{"compound": "SnSb2S2Te2", "system": "sheet", "method": "HSE06@PBE", "remark": "doubtful: the k-points may have missed a band edge, or a crossing of bands", "calculated band gap [eV]": 0.40}
{"compound": "ZnGdPO", "space_group": "R-3m", "method": "MS2", "maximum atom-resolved spin moment [μ_B]": 6.819}
{"compound": "TaO2", "space_group": "Pa-3", "method": "SCAN", "electronic density of states near the Fermi level (within about 0.4 eV) [states/eV per atom]": 0.718}
{"compound": "ordered Mg0.5Zn0.5O", "space_group": "R-3m", "method": "PBE", "cell parameter a [Å]": 3.042, "c [Å]": 14.81, "mass density [g/cm³]": 5.106, "⟨dNN⟩ [Å]": 2.136, "shortest bond length from Mg to its first coordination sphere [Å]": 2.124, "longest Mg–X distance (X = first-shell neighbor) [Å]": 2.124}